Calculated properties

crystal	space group	functional	L*	CIELAB a* (+ red, − green)	colour coordinate b*	chroma (C*ab)
Ru4PdAl5	P4/mmm	r2SCAN	67	8	-4	9
Ba3Ni(CN)3	P63/m	r2SCAN	66	-5	16	16